Calculated properties

amorphous SiO2 with 4.1 OH/nm², band of the scissor of CH2 bonded to C and N (2 modes per cell) at the reacting site after the step O-H* + SiMe3(NC4H8) → O-SiMe2(NC4H8)* + CH4, 1.5 nm² cell | rev-vdW-DF2 (remark: such values missed their lab check in r2SCAN+rVV10; one small patch, and a learned potential made the glass; the product may have lower forms) | intensity-weighted average harmonic wavenumber 1458 cm^-1